pristine (0001) facet of Ru, ordered monolayer of the carboxylic acid C7H5F9O2 (R-COOH → RCOO* + ½ H2, R = 1H,1H,2H,2H-perfluorohexyl), areal density 3.17 nm⁻², 2-molecule supercell
functional: rev-vdW-DF2
remark: this kind of calculation missed its lab check; such changes were mostly too negative
Φ<sub>coated</sub> − Φ<sub>uncoated</sub>: 0.53 eV

bare tetragonal SrTiO3(001), TiO2-ended, ordered monolayer of the phosphonic acid C8H19O3P (R-PO(OH)2 → RPO3H* + H*, R = octyl, H* on a surface anion), 3.3 molecules per nm², 1 per cell
functional: r2SCAN+rVV10 on rev-vdW-DF2 geometries
remark: this kind of calculation missed its lab check; such changes were mostly too negative
work function change upon coating (vacuum level shift, no band bending): -0.84 eV

bare Rh(111), ordered monolayer of the alkyne C8H6 (R-C≡CH → RCC* + ½ H2, R = phenyl), 4.02 molecules per nm², 2 per cell
functional: r2SCAN+rVV10 on rev-vdW-DF2 geometries
remark: this kind of calculation missed its lab check; such changes were mostly too negative
Φ<sub>coated</sub> − Φ<sub>uncoated</sub>: -1.41 eV

bare rutile SnO<sub>2</sub>(110), ordered monolayer of the phosphonic acid C11H25O4P (R-PO(OH)2 → RPO3H* + H*, R = 11-hydroxyundecyl, H* on a surface anion), areal density 4.66 nm⁻², 2-molecule supercell
functional: BEEF-vdW on rev-vdW-DF2 geometries
remark: this kind of calculation missed its lab check; sensitive to the slab's thickness; such changes were mostly too negative; not every molecule is bonded to the surface; a proton has passed between the heads, so the equation gives their average form
work function change upon coating (vacuum level shift, no band bending): -0.94 eV

(001) face of bare monoclinic ZrO<sub>2</sub>, ordered monolayer of the alcohol C18H38O (R-OH → RO* + H*, R = octadecyl, H* on a surface anion), areal density 2.48 nm⁻², 2-molecule supercell
functional: rev-vdW-DF2
remark: this kind of calculation missed its lab check; such changes were mostly too negative; the surface may rebuild to a lower form
work function change upon coating (vacuum level shift, no band bending): -1.13 eV

unmodified GaN (10-10) surface, ordered monolayer of C6H6O (R-OH → RO* + H*, R = phenyl, H* on a surface anion), areal density 4.06 nm⁻², 2-molecule supercell
functional: optB88-vdW on rev-vdW-DF2 geometries
remark: this kind of calculation missed its lab check; such changes were mostly too negative
work function change upon coating (vacuum level shift, no band bending): -0.40 eV

unpassivated (001) face of β-Mo<sub>2</sub>N, ordered monolayer of the thiol C8H18S (R-SH → RS* + ½ H2, R = octyl), areal density 3.69 nm⁻², 2-molecule supercell
functional: r2SCAN+rVV10 on rev-vdW-DF2 geometries
remark: this kind of calculation missed its lab check; r2SCAN+rVV10's magnetism here may be an artefact; such changes were mostly too negative
Φ<sub>coated</sub> − Φ<sub>uncoated</sub>: -0.87 eV

hydroxylated monoclinic HfO<sub>2</sub>(001) with 7.6 bridging OH per nm², ordered monolayer of the silanetriol C8H20O3Si (O-H* + R-Si(OH)3 → O-Si(OH)2R* + H2O, R = octyl), areal density 3.79 nm⁻², 1-molecule supercell
functional: BEEF-vdW on rev-vdW-DF2 geometries
remark: this kind of calculation missed its lab check; such changes were mostly too negative; the silanes aren't cross-linked
work function change upon coating (vacuum level shift, no band bending): -0.57 eV

unmodified RuAl (110) surface, ordered monolayer of the carboxylic acid C12H25NO2 (R-COOH → RCOO* + ½ H2, R = 11-aminoundecyl), areal density 5.32 nm⁻², 2-molecule supercell
functional: r2SCAN+rVV10 on rev-vdW-DF2 geometries
remark: this kind of calculation missed its lab check; r2SCAN+rVV10's magnetism here may be an artefact; such changes were mostly too negative
Φ<sub>coated</sub> − Φ<sub>uncoated</sub>: -1.99 eV

bare Cu(110), ordered monolayer of the carboxylic acid C11H5F17O2 (R-COOH → RCOO* + ½ H2, R = 1H,1H,2H,2H-perfluorodecyl), 2.79 molecules per nm², 1 per cell
functional: BEEF-vdW on rev-vdW-DF2 geometries
remark: this kind of calculation missed its lab check; such changes were mostly too negative; a thicker slab binds a little more weakly
Φ<sub>coated</sub> − Φ<sub>uncoated</sub>: 0.99 eV

hydroxylated α-Al<sub>2</sub>O<sub>3</sub>(1-102) with 4.1 terminal and 4.1 bridging OH per nm², ordered monolayer of the aminosilane C22H49NSi (O-H* + R-SiMe2(NMe2) → O-SiMe2R* + HNMe2, R = octadecyl), areal density 2.05 nm⁻², 1-molecule supercell
functional: rev-vdW-DF2
remark: this kind of calculation missed its lab check; such changes were mostly too negative
work function change upon coating (vacuum level shift, no band bending): 0.08 eV

bare AlN(10-10), ordered monolayer of the phosphonic acid C6H6F9O3P (R-PO(OH)2 → RPO3H* + H*, R = 1H,1H,2H,2H-perfluorohexyl, H* on a surface anion), 3.24 molecules per nm², 1 per cell
functional: BEEF-vdW on rev-vdW-DF2 geometries
remark: this kind of calculation missed its lab check; such changes were mostly too negative; protons moved, so the layer isn't quite the equation's product
work function change upon coating (vacuum level shift, no band bending): 2.80 eV

bare Pt(111), ordered monolayer of the amine C12H27N (R-NH2 → RNH2*, R = dodecyl), 5 molecules per nm², 1 per cell
functional: BEEF-vdW on rev-vdW-DF2 geometries
remark: this kind of calculation missed its lab check; such changes were mostly too negative
Φ<sub>coated</sub> − Φ<sub>uncoated</sub>: -3.59 eV

pristine (110) facet of Ta, ordered monolayer of the sulfonic acid C6H6O3S (R-SO3H → RSO3* + ½ H2, R = phenyl), areal density 5.21 nm⁻², 2-molecule supercell
functional: BEEF-vdW on rev-vdW-DF2 geometries
remark: this kind of calculation missed its lab check; such changes were mostly too negative; a packing with broken molecules is lower, so the layer may not last
Φ<sub>coated</sub> − Φ<sub>uncoated</sub>: -2.75 eV

pristine (111) facet of Ni, ordered monolayer of the phosphonic acid C18H39O3P (R-PO(OH)2 → RPO3* + H2, R = octadecyl), areal density 3.21 nm⁻², 1-molecule supercell
functional: rev-vdW-DF2
remark: this kind of calculation missed its lab check; such changes were mostly too negative
Φ<sub>coated</sub> − Φ<sub>uncoated</sub>: -0.93 eV

bare WC(0001), ending in W, ordered monolayer of the phosphonic acid C4H11O3P (R-PO(OH)2 → RPO3H* + ½ H2, R = butyl), areal density 3.9 nm⁻², 2-molecule supercell
functional: optB88-vdW on rev-vdW-DF2 geometries
remark: this kind of calculation missed its lab check; such changes were mostly too negative; noisy by about 0.05 eV
Φ<sub>coated</sub> − Φ<sub>uncoated</sub>: -2.74 eV